| compound | system | method | remark | result |
|---|---|---|---|---|
| Sc substituting for Al at the asymmetric 35.4° grain boundary (1 -4 1)/(-11 -4 5) (Σ27) in L12 Al3Sc | lowest-energy configuration found, 0.94 antisites/nm² | PBEsol + Landauer transport | the same calculation in r2SCAN missed its lab check on pure metals' clean boundaries; includes any change in the boundary's own structure | change in specific resistance relative to the clean grain boundary 0.029 fΩ m² |
| H at the Σ5 (310)[001] symmetric tilt grain boundary in fcc Ir | interstitial, 4.28 solute atoms per nm² | LAK + Landauer transport | the same calculation in r2SCAN missed its lab check on pure metals' clean boundaries; may not be converged | change in specific resistance relative to the clean grain boundary 0.026 fΩ m²; area-specific resistance 0.846 fΩ m²; mean electron reflection probability 63.0 %; Landauer conductance per unit area 0.7450 ×10¹⁵ S/m² |
| Ag_Ru substitution at the Σ3 (112)[11̄0] STGB in CsCl-type RuAl | number of solute atoms per unit GB area = 2.29 nm⁻² | PBEsol + Landauer transport | the same calculation in r2SCAN missed its lab check on pure metals' clean boundaries; the solute hardly binds there; the solute's site lies off the boundary plane; may not be converged | change in specific resistance relative to the clean grain boundary 0.143 fΩ m²; area-specific resistance 0.765 fΩ m²; mean electron reflection probability 51.1 %; Landauer conductance per unit area 0.6683 ×10¹⁵ S/m² |
| P substituting for Cu at the (101)[010] symmetric tilt grain boundary in θ-CuAl2 | 4.34 solute atoms per nm² | PBEsol + Landauer transport | the same calculation in r2SCAN missed its lab check on pure metals' clean boundaries; a lower structure of the clean boundary exists; the solute hardly binds there; the solute's site lies off the boundary plane; the solute changed the boundary's structure; may not be converged | change in specific resistance relative to the clean grain boundary 0.323 fΩ m²; area-specific resistance 0.961 fΩ m²; mean electron reflection probability 49.3 %; Landauer conductance per unit area 0.5133 ×10¹⁵ S/m² |
| Mg substitutionals on Si sites at the (011) TB in C54 TiSi₂ | 0.88 solute atoms per nm², axes named a < b < c | LAK + Landauer transport | the same calculation in r2SCAN missed its lab check on pure metals' clean boundaries; the solute hardly binds there; the solute's site lies off the boundary plane; may not be converged | change in specific resistance relative to the clean grain boundary 0.142 fΩ m²; area-specific resistance 0.957 fΩ m²; mean electron reflection probability 37.0 %; Landauer conductance per unit area 0.3873 ×10¹⁵ S/m² |
| O solutes at the symmetric Σ11 (113)[11̄0] tilt boundary in fcc Rh | at interstitial sites, 8.35 atoms nm⁻² of solute | PBEsol + Landauer transport | the same calculation in r2SCAN missed its lab check on pure metals' clean boundaries | change in specific resistance relative to the clean grain boundary 0.268 fΩ m²; area-specific resistance 0.470 fΩ m²; mean electron reflection probability 52.4 %; Landauer conductance per unit area 1.115 ×10¹⁵ S/m² |
| C interstitial at the asymmetric Σ27 (1 4̄ 1)/(1̄1 4̄ 5) grain boundary in bcc Mo (θ = 35.4°) | MLIP stability rank 21/67 (rank 1 most stable), solute coverage 0.79 atoms/nm² | r2SCAN + Landauer transport | this method missed its lab check on pure metals' clean boundaries | change in specific resistance relative to the clean grain boundary 0.018 fΩ m²; area-specific resistance 0.962 fΩ m²; mean electron reflectivity seen from the (1 4̄ 1) grain 54.3 %; mean electron reflectivity seen from the (1̄1 4̄ 5) grain 53.6 %; Landauer conductance per unit area 0.5611 ×10¹⁵ S/m² |
| Σ5 (210)[001] symmetric tilt GB in CsCl-type NiAl with Cl on Ni sites | number of solute atoms per unit GB area = 5.45 nm⁻² | r2SCAN + Landauer transport | this method missed its lab check on pure metals' clean boundaries; the solute changed the boundary's structure; may not be converged | change in specific resistance relative to the clean grain boundary 1.2 fΩ m²; area-specific resistance 2.02 fΩ m²; mean electron reflection probability 67.2 %; Landauer conductance per unit area 0.3332 ×10¹⁵ S/m² |
| hydrogen-containing Σ = 3 (112)[11̄0] symmetrical tilt boundary in face-centred cubic Cu | at interstitial sites, 1.6 atoms nm⁻² of solute | LAK + Landauer transport | the same calculation in r2SCAN missed its lab check on pure metals' clean boundaries; may not be converged | change in specific resistance relative to the clean grain boundary 0.046 fΩ m²; area-specific resistance 0.156 fΩ m²; mean electron reflection probability 14.9 %; Landauer conductance per unit area 0.9578 ×10¹⁵ S/m² |
| Zn at the (11-22)[1-100] symmetric tilt grain boundary in hcp Ru | substituting for Ru, 4.23 solute atoms per nm² | LAK + Landauer transport | the same calculation in r2SCAN missed its lab check on pure metals' clean boundaries; may not be converged | change in specific resistance relative to the clean grain boundary 0.238 fΩ m²; area-specific resistance 0.631 fΩ m²; mean electron reflection probability 51.5 %; Landauer conductance per unit area 0.8167 ×10¹⁵ S/m² |
| S substituting for Co at the Σ3 (112)[1-10] symmetric tilt grain boundary in fluorite CoSi2 | number of solute atoms per unit GB area = 0.96 nm⁻² | LAK + Landauer transport | the same calculation in r2SCAN missed its lab check on pure metals' clean boundaries; may not be converged | change in specific resistance relative to the clean grain boundary -0.29 fΩ m²; area-specific resistance 1.52 fΩ m²; mean electron reflection probability 55.0 %; Landauer conductance per unit area 0.3628 ×10¹⁵ S/m² |
| interstitially N-doped (111) twin boundary in MnP-type NiSi | number of solute atoms per unit GB area = 0.88 nm⁻² | r2SCAN + Landauer transport | this method missed its lab check on pure metals' clean boundaries; may not be converged | change in specific resistance relative to the clean grain boundary -0.070 fΩ m²; area-specific resistance 1.49 fΩ m²; mean electron reflection probability 47.6 %; Landauer conductance per unit area 0.3205 ×10¹⁵ S/m² |
| B at the Σ3 (111) symmetric tilt boundary about [11̄0] in bcc W | at interstitial sites, 5.75 atoms nm⁻² of solute | LAK + Landauer transport | the same calculation in r2SCAN missed its lab check on pure metals' clean boundaries; may not be converged | change in specific resistance relative to the clean grain boundary 0.48 fΩ m²; area-specific resistance 2.15 fΩ m²; mean electron reflection probability 61.3 %; Landauer conductance per unit area 0.2851 ×10¹⁵ S/m² |
| Si_Mo at the (112)[11̄0] STGB in C11b MoSi₂ | number of solute atoms per unit GB area = 2.44 nm⁻² | LAK + Landauer transport | the same calculation in r2SCAN missed its lab check on pure metals' clean boundaries; may not be converged; sensitive to the cell, as the crystal has few channels | change in specific resistance relative to the clean grain boundary -4.4 fΩ m²; area-specific resistance 12.0 fΩ m²; mean electron reflection probability 58.3 %; Landauer conductance per unit area 0.04854 ×10¹⁵ S/m² |